Computed values

Crystal & Space group & Functional & Result \\
\hline
Sr-Ca-Ga compound SrCa$_{2}$Ga$_{3}$ & Cmmm & r2SCAN & resistivity–mean free path product along the worst axis 14.2 ×10⁻¹⁶ Ω m² \\
Ag-Al compound Ag$_{2}$Al & Pnma & r2SCAN & number of electrons in occupied 4d states per Ag atom 9.8; normalized first moment of the occupied Ag 4d projected density of states about E$_{F}$ -5.56 eV; number of electrons in occupied 3p states per Al atom 2.6; normalized first moment of the occupied Al 3p projected density of states about E$_{F}$ -3.73 eV \\
Yb-Hg-Sn compound YbHgSn & P6$_{3}$mc & r2SCAN & reflectance (λ = 450 nm) 66 %; reflectance (λ = 550 nm) 62 %; reflectance (λ = 633 nm) 52 %; reflectance (λ = 650 nm) 51 % \\
strontium phosphide (Sr$_{11}$P$_{10}$) & Immm & r²SCAN+rVV10 & energy spacing of the two uppermost valence bands 0.36 eV \\
Sc-Mg-Pt compound ScMg$_{2}$Pt$_{2}$ & Pmmn & r2SCAN & imaginary part of the interband dielectric function at 3 eV 8.9; imaginary part of the interband dielectric function at 5 eV 5.6 \\
LaY2Si6 & P6/mmm & r2SCAN & PDOS(E$_{F}$) of lanthanum 5d orbitals per eV per atom of La 0.64; PDOS(E$_{F}$) of lanthanum 4f orbitals per eV per atom of La 0.28; PDOS(E$_{F}$) of yttrium 4d orbitals per eV per atom of Y 0.64; PDOS(E$_{F}$) of silicon 3p orbitals per eV per atom of Si 0.37 \\
Ta3Pd7Au2 & I4/mmm & r2SCAN & real permittivity ε′ at 633 nm 17; imaginary relative permittivity (2nk) at 633 nm 25 \\
zirconium indium aluminum carbide (Zr$_{4}$InAlC$_{2}$) & P$\bar{6}$m2 & r2SCAN & N(E$_{F}$) 0.28 per eV per atom \\
YRh2In & Fm-3m & r2SCAN & reflectance trough wavelength 630 nm; minimum reflectance of the dip 41 % \\
La-Rh-Al compound La$_{2}$Rh$_{2}$Al & Cmce & r2SCAN & imaginary part of the interband dielectric function at 3 eV 15; imaginary part of the interband dielectric function at 5 eV 7.1 \\
Ba2PdBi3 & Pmm2 & r²SCAN+rVV10 & 11 component of the elastic stiffness tensor in Voigt notation 48.8 GPa; 12 component of the elastic stiffness tensor in Voigt notation 17.8 GPa; 13 component of the elastic stiffness tensor in Voigt notation 16.7 GPa; 22 component of the elastic stiffness tensor in Voigt notation 87.4 GPa; 23 component of the elastic stiffness tensor in Voigt notation 52.2 GPa; 33 component of the elastic stiffness tensor in Voigt notation 69.2 GPa \\
ytterbium manganese silicide (YbMn$_{2}$Si$_{2}$) & I4/mmm & r2SCAN & reflectance (λ = 450 nm) 45 %; reflectance (λ = 550 nm) 55 %; reflectance (λ = 633 nm) 50 %; reflectance (λ = 650 nm) 48 % \\
ZrNi5Al2 & I4/mmm & r2SCAN & imaginary part of the interband dielectric function at 0.5 eV 36; imaginary part of the interband dielectric function at 0.75 eV 34; imaginary part of the interband dielectric function at 1 eV 33; imaginary part of the interband dielectric function at 1.25 eV 23; imaginary part of the interband dielectric function at 1.5 eV 28; imaginary part of the interband dielectric function at 2 eV 32 \\
Pd-Sn compound Pd$_{5}$Sn & Cmme & r2SCAN & real permittivity ε′ at 633 nm -9.9; imaginary relative permittivity (2nk) at 633 nm 19 \\
PuBr$_{2}$Cl$_{4}$ & C2/m & r²SCAN+rVV10 & hole effective mass along b 1.0 m_0; m*$_{h}$,a 18 m_0 \\
yttrium cobalt chromium oxide (Y$_{2}$CoCrO$_{6}$) & P2$_{1}$/c & r²SCAN+U & J$_{s}$ 0.33 T \\
rubidium indium bromide (Rb$_{3}$InBr$_{6}$) & P2$_{1}$/c & r²SCAN+rVV10 & formation energy relative to the convex hull 31 meV per atom; cohesion energy 3.02 eV/atom; crystal density 3.86 g/cm^3 \\
Bi$_{14}$O$_{24}$Se & P1 & r²SCAN shifted to the HSE06 gap & n (λ = 589 nm, E at 9° to b) 2.33; refractive index at 589 nm in a direction 7° from the a axis 2.33; refractive index at 589 nm nearly normal to the ab plane 2.34 \\
calcium palladium platinum antimonide (Ca$_{2}$Pd$_{3}$PtSb$_{4}$) & P$\bar{4}$m2 & r2SCAN & reflectance trough wavelength 500 nm; minimum reflectance of the dip 32 % \\
Y-In compound Y$_{5}$In$_{3}$ & Cmmm & r2SCAN & PDOS(E$_{F}$) of yttrium 4d orbitals per eV per atom of Y 0.80; PDOS(E$_{F}$) of indium 5s orbitals per eV per atom of In 0.015; PDOS(E$_{F}$) of indium 5p orbitals per eV per atom of In 0.35 \\
hafnium ruthenium germanide (HfRuGe) & P$\bar{6}$2m & r2SCAN & number of electrons in occupied 5d states per Hf atom 3.0; normalized first moment of the occupied Hf 5d projected density of states about E$_{F}$ -3.00 eV; number of electrons in occupied 4d states per Ru atom 7.4; normalized first moment of the occupied Ru 4d projected density of states about E$_{F}$ -2.70 eV; number of electrons in occupied 4s states per Ge atom 1.2; normalized first moment of the occupied Ge 4s projected density of states about E$_{F}$ -9.97 eV \\
V-Mn-Ga compound V$_{6}$MnGa & Pm$\bar{3}$ & r2SCAN & mean atomic volume 13 Å3/atom \\
Fr2Fe2Cl7 & Cm & HSE06 & calculated minimum direct band gap 2.18 eV; calculated fundamental gap including spin–orbit effects 2.13 eV \\
Sr$_{2}$H$_{3}$Cl & P$\bar{3}$m1 & r²SCAN+SOC & valence-band spin splitting 0.00 meV; linear-in-k valence-band spin-splitting parameter 0.00 eV Å; energy separation of the spin-split conduction bands 0.00 meV; spin-splitting coefficient α$_{CB}$ 0.00 eV Å \\